Calculated properties

We ran r²SCAN+rVV10 on a (10-1)-oriented surface of Ge2NbOF7 (No. 4) and found that its ionization potential is 7.36 eV.